compound & symmetry & system & theory & remark & result \\
\hline
monoclinic ZrO2 & P21/c & Ge on Zr's site next to Nb on Zr's site, charge 0, spin 1/2, about C1 symmetry, nucleus: Zr with 7 O at 2.05 to 2.28 Å, 3.65 Å from the atom with the most spin & PBEsol on HSE06 geometries & this charge is never the stable one & Voronoi spin population of the atom 0.014 electrons \\
NiSi & Pnma & vacancy-mediated Sc diffusion, substitutional on the Ni site, paired with a Ni vacancy, b < a < c setting & RPBE on r2SCAN geometries & the same calculation in r2SCAN missed its lab check; an upper bound & diffusion activation energy at constant vacancy concentration 1.29 eV \\
the reaction Ni(tmeda)Cl* → Ni(tmeda)* + Cl* on Si-terminated NiSi2(111) & - & tmeda: tetramethylethylenediamine & harmonic transition-state theory on r2SCAN+rVV10//rev-vdW-DF2 & the same calculation in rev-vdW-DF2 missed its lab check on barriers & log10 k$_{fwd}$ (s⁻¹) at 200 °C 10.0; log10 k$_{fwd}$ (s⁻¹) at 300 °C 10.5; log10 k$_{fwd}$ (s⁻¹) at 400 °C 10.8; log10 of the reverse rate constant in s⁻¹ at 300 °C, per site at unit coverages 5.3 \\
Si$_{2}$CN$_{4}$ & Aea2 & Pt at an interstitial site, Δμ$_{i}$ = 0 for all elements, relative to the elemental phases & HSE06 & a lower state may be missing; a hybrid suits this metal reservoir poorly; not checked against measurements & defect formation energy of the -4 charge state for E$_{F}$ at the valence band edge 21.91 eV \\